DFT results

formula & symmetry & case & theory & result \\
\hline
β-gallium sesquioxide & - & lithium-hydrogen pair (Li_Ga–H_i), charge +1, spin 1, on the Ga site with 4 O at a mean 1.84 Å, about Cs symmetry, nucleus: Ga with 4 O at 1.82 to 1.85 Å, 3.25 Å from the atom with the most spin & PBEsol on HSE06 geometries & nuclear quadrupole coupling constant (NQCC) of gallium-69 -18.1 MHz; spin density integrated over the atom's Voronoi cell -0.002 electrons \\
wurtzite gallium mononitride & P6_3mc & interstitial platinum (Pt_i), charge +1, spin 1/2, about C1 symmetry, nucleus: Ga with 4 N at 1.90 to 1.95 Å, 3.6 Å from the atom with the most spin & HSE06 & nuclear quadrupole coupling constant (NQCC) of gallium-69 -9.11 MHz; electric field gradient asymmetry parameter 0.36; spin density integrated over the atom's Voronoi cell 0.003 electrons; net s-electron spin within the atom's projector augmented-wave sphere -0.002 electrons; l = 1 component of the spin population in the atom's PAW sphere -0.003 electrons; integrated d spin density inside the atomic PAW sphere 0.005 electrons \\